Simulation summary

crystal & symmetry & case & theory & remark & result \\
\hline
HfZr$_{3}$Ti$_{3}$In & P$\bar{6}$m2, #187 & superlattice period 1 + 1 & DFT (PBEsol) & - & density of states within about 0.4 eV of the Fermi level 1.156 states/eV per atom \\
TiZnMg$_{2}$ & P4/mmm, #123 & - & r2SCAN+SOC & - & density of states within about 0.4 eV of the Fermi level 0.761 states/eV per atom \\
Sc$_{2}$Ni$_{8}$ZnAu & P$\bar{4}$m2, #115 & superlattice period 2 + 2 & mBEEF & - & density of states within about 0.4 eV of the Fermi level 0.763 states/eV per atom \\
Sb3TeS & P2/m & 1 + 1 superlattice & r2SCAN meta-GGA & - & density of states within about 0.4 eV of the Fermi level 0.387 states/eV per atom \\
TaCoPtAl & Pmma, #51 & - & r2SCAN meta-GGA & doubtful: the average over energy may be far from the value at the Fermi level itself, and can even change the other way & density of states within about 0.4 eV of the Fermi level 0.726 states/eV per atom \\
HfInN$_{2}$ & P4/nmm, #129 & superlattice period 4 + 4 & AM05 & - & density of states within about 0.4 eV of the Fermi level 0.202 states/eV per atom \\
Sc$_{2}$SbS & R$\bar{3}$m, #166 & - & HSE06 hybrid DFT & - & density of states within about 0.4 eV of the Fermi level 0.353 states/eV per atom \\
TaZrInGa & P4mm & - & r2SCAN meta-GGA & - & density of states within about 0.4 eV of the Fermi level 0.437 states/eV per atom \\
LaIrAs & I4$_{1}$md, #109 & - & vdW-DF-cx & - & density of states within about 0.4 eV of the Fermi level 0.616 states/eV per atom \\
LiMgYAg & Pmm2, #25 & superlattice period 2 + 2 & HSE06 hybrid DFT & doubtful: it relaxed to a cell whose proportions differ from the given one's by over 8% & density of states within about 0.4 eV of the Fermi level 0.560 states/eV per atom \\
CrB & Cmcm & - & DFT-LDA & - & density of states within about 0.4 eV of the Fermi level 0.705 states/eV per atom \\
NbSiAs & P4/nmm & - & r2SCAN meta-GGA & - & density of states within about 0.4 eV of the Fermi level 0.220 states/eV per atom \\
Au2Cu & Cmcm & - & DFT (PBEsol) & - & density of states within about 0.4 eV of the Fermi level 0.282 states/eV per atom \\
lautite (CuAsS) & - & - & AM05 & - & density of states within about 0.4 eV of the Fermi level 0.075 states/eV per atom \\
Fe3AlSiGe & P4/mmm & 1 + 1 superlattice & MS2 & - & density of states within about 0.4 eV of the Fermi level 0.463 states/eV per atom \\
Cu$_{2}$Al$_{3}$ & P$\bar{3}$m1, #164 & - & DFT-LDA & - & density of states within about 0.4 eV of the Fermi level 0.270 states/eV per atom \\
VMoGe$_{4}$ & Cmme, #67 & superlattice period 2 + 2 & r2SCAN+SOC & - & density of states within about 0.4 eV of the Fermi level 0.353 states/eV per atom \\
NbMoW$_{6}$ & Pmmn, #59 & superlattice period 2 + 2 & HSE06 hybrid DFT & - & density of states within about 0.4 eV of the Fermi level 0.316 states/eV per atom \\
SrMg$_{2}$SnGe & I4mm, #107 & superlattice period 1 + 1 & r2SCAN meta-GGA & - & density of states within about 0.4 eV of the Fermi level 0.311 states/eV per atom \\
Sc$_{3}$TiNi$_{2}$ & P4/mmm, #123 & - & TM & - & density of states within about 0.4 eV of the Fermi level 1.013 states/eV per atom \\
Zr6SnPb & P-6m2 & 1 + 1 superlattice & rev-vdW-DF2 & - & density of states within about 0.4 eV of the Fermi level 1.015 states/eV per atom \\
PtAg$_{3}$ & Pm$\bar{3}$m, #221 & - & vdW-DF2 & - & density of states within about 0.4 eV of the Fermi level 0.292 states/eV per atom \\
vanadium ditelluride & P$\bar{3}$m1, #164 & - & SCAN+rVV10 & - & density of states within about 0.4 eV of the Fermi level 0.673 states/eV per atom; spin polarisation near the Fermi level 73.60 %; largest spin moment on one atom 1.691 μB \\
ZrSnS$_{2}$Se$_{2}$ & Cm, #8 & - & r2SCAN+rVV10 & - & density of states within about 0.4 eV of the Fermi level 0.153 states/eV per atom \\
ordered YSi$_{1.5}$Ge$_{1.5}$ & C2/m, #12 & superlattice period 2 + 2 & DFT (PBEsol) & - & density of states within about 0.4 eV of the Fermi level 0.349 states/eV per atom \\
ordered Hf$_{1.5}$Ti$_{1.5}$Al & P2$_{1}$/m, #11 & superlattice period 2 + 2 & rMS-RPBEl & - & density of states within about 0.4 eV of the Fermi level 0.901 states/eV per atom \\
WPtPd & Imm2, #44 & - & DFT (PBEsol) & - & density of states within about 0.4 eV of the Fermi level 0.531 states/eV per atom \\
Ca$_{2}$Pt$_{2}$Al & Immm, #71 & - & optB88-vdW & - & density of states within about 0.4 eV of the Fermi level 0.428 states/eV per atom \\
Ni5CuSb2 & R-3m & - & r2SCAN meta-GGA & - & density of states within about 0.4 eV of the Fermi level 0.573 states/eV per atom \\
VFePt2 & P4/mmm & - & rMS-RPBEl & doubtful & density of states within about 0.4 eV of the Fermi level 0.602 states/eV per atom; spin polarisation near the Fermi level -72.22 %; largest spin moment on one atom 2.777 μB \\
TaNbAu$_{8}$Ag$_{2}$ & P4/mmm, #123 & superlattice period 2 + 2 & GAM & - & density of states within about 0.4 eV of the Fermi level 0.511 states/eV per atom \\
ordered Hf$_{0.5}$Ti$_{0.5}$Ag & Pmm2, #25 & superlattice period 3 + 3 & DFT-LDA & - & density of states within about 0.4 eV of the Fermi level 0.600 states/eV per atom \\